Simulation summary

[DFT (r2SCAN)] amorphous-phase Ga2O3, Ga atom (bonded to 4 O and 1 H; to 4 O without the defect; 1.90 Å from the defect) at an O vacancy with one H 2.3 Å away (charge -1; as H on metal; the missing O was bonded to 3 Ga; the metals nearest to the vacant site are Ga at 1.0 Å, Ga at 1.7 Å, Ga at 3.0 Å, Ga at 3.5 Å and Ga at 3.6 Å) (remark: not checked against measurements; a learned potential made the glass; metals trap two of the electrons; includes a lasting rearrangement of the glass; without the cell's charged background, about 0.2 eV higher per unit of positive charge; with the core hole its sign may differ): initial-state Ga 1s binding-energy shift (relative to its element's mean in the defect-free film) = -0.59 eV, initial-state Ga 1s binding-energy shift (relative to the same atom without the defect) = -0.50 eV
[DFT (r2SCAN)] amorphous GaZnO_x (Ga/Zn = 2/1), Ga atom (bonded to 5 O; 3.51 Å from the defect) at an O vacancy holding two H (charge +2; as one H on metal and a hydroxyl; the missing O was bonded to 2 Ga and 1 Zn; nearest metals Ga at 1.7 Å, Zn at 2.0 Å, Ga at 2.5 Å, Zn at 2.9 Å and Ga at 3.1 Å) (remark: not checked against measurements; a learned potential made the glass; includes a lasting rearrangement of the glass; without the cell's charged background, about 0.2 eV higher per unit of positive charge; with the core hole its sign may differ): initial-state Ga 1s binding-energy shift (relative to its element's mean in the defect-free film) = 0.03 eV, initial-state Ga 1s binding-energy shift (relative to the same atom without the defect) = 0.05 eV